Relaxed structures from a DFT study of one N2 molecule on free-standing monolayer h-BN with a triangular 16-atom hole (ten B and six N) whose 12 rim atoms are replaced by O; the relaxed defect's two sides differ

They can include metastable forms, forms that only their symmetry keeps from distorting, and reference structures, such as a clean host or a free molecule. Many lattices were held, and may come from another functional. Learned potentials proposed many of the starting structures, and made any amorphous part.

A sheet (54 B, 48 N and 12 O atoms), relaxed in r2SCAN+rVV10:
114
Lattice="19.9864 0 0 -9.9932 17.3087 0 0 0 14" pbc="T T F"
N 0.496 0.292 6.451
O 5.028 1.327 6.983
O 14.963 1.327 6.993
N 7.479 1.43 7.024
N 9.996 1.444 7.042
N 12.512 1.43 7.032
B 6.189 2.096 6.996
B 13.802 2.096 7.004
B 8.734 2.158 7.019
B 11.258 2.158 7.023
N 6.163 3.558 6.987
N 8.725 3.601 6.993
N 11.266 3.601 6.996
N 13.829 3.558 6.993
O -1.221 3.688 7.001
O 1.227 3.689 7
O 3.664 3.691 6.988
O 16.328 3.691 6.991
B 0.003 4.348 7.03
B 4.91 4.312 6.997
B 7.446 4.299 6.989
B 9.996 4.322 6.991
B 12.545 4.299 6.994
B 15.082 4.312 7.002
B -2.447 4.351 7.02
B 2.453 4.351 7.018
N 4.978 5.762 7.023
N 7.481 5.756 6.992
N 9.996 5.771 6.985
N 12.511 5.756 6.995
N 15.013 5.762 7.026
B 6.235 6.485 7.017
B 8.741 6.496 6.989
B 11.251 6.496 6.99
B 13.756 6.485 7.018
N 6.248 7.935 7.037
N 13.744 7.935 7.037
N 8.751 7.957 6.992
N 11.24 7.957 6.992
B 7.497 8.671 7.016
B 9.996 8.715 6.989
B 12.494 8.671 7.015
N 7.495 10.121 7.023
N 12.497 10.121 7.02
N 9.996 10.198 6.987
B 8.716 10.906 6.997
B 11.275 10.906 6.995
O 8.631 12.295 6.989
O 11.36 12.295 6.983
B -7.449 13.014 7.01
B 7.454 13.014 7.018
O -7.409 14.407 6.989
O 7.414 14.407 7.001
B -6.226 15.137 7.02
B 6.231 15.137 7.031
O -6.185 16.527 6.99
O 6.19 16.527 7.003
B -4.999 17.257 7.012
B 5.004 17.257 7.023
B 9.996 0 7.089
N -2.476 5.791 7.071
N 0.003 5.791 7.09
N 2.482 5.791 7.069
B -3.733 6.498 7.068
B -1.239 6.515 7.108
B 1.244 6.515 7.107
B 3.739 6.498 7.066
N -3.742 7.938 7.105
N 3.748 7.938 7.104
B -4.993 8.656 7.082
B -2.495 8.661 7.148
B 2.5 8.661 7.148
B 4.998 8.656 7.083
N -4.99 10.098 7.101
N 4.995 10.098 7.104
B -6.232 10.826 7.061
B -3.74 10.817 7.145
B 3.745 10.817 7.148
B 6.237 10.826 7.066
N -6.216 12.269 7.062
N -3.731 12.257 7.149
N 6.221 12.269 7.069
B -4.971 12.978 7.101
B 4.976 12.978 7.109
N -4.977 14.416 7.084
N 4.982 14.416 7.094
B -3.729 15.129 7.104
B 3.734 15.129 7.113
N -3.737 16.562 7.066
N -1.245 16.585 7.109
N 1.249 16.585 7.113
N 3.742 16.562 7.077
B -2.496 17.297 7.067
B 2.501 17.297 7.075
N -1.244 7.949 7.154
N 1.249 7.949 7.153
B 0.002 8.668 7.175
N -2.493 10.1 7.175
N 0.003 10.104 7.204
N 2.498 10.1 7.175
B -1.245 10.82 7.199
B 1.25 10.82 7.199
N -1.242 12.259 7.203
N 1.247 12.259 7.204
N 3.736 12.257 7.155
B -2.485 12.977 7.173
B 0.002 12.981 7.201
B 2.49 12.977 7.177
N -2.484 14.416 7.153
N 0.002 14.422 7.18
N 2.489 14.415 7.159
B -1.242 15.143 7.151
B 1.247 15.143 7.154
N 0.498 0.285 7.549
